DFT results

- Hf at the (11-22)[1-100] symmetric tilt grain boundary in hcp Ru, most stable site, one solute atom per 0.95 nm²: DFT (r2SCAN) r_min(Hf–Ru) measured from the solute 2.69 Å, atoms-in-molecules (AIM) charge of the Hf solute atom 1.64 e, atomic volume of the Hf solute (Voronoi) 15.2 Å^3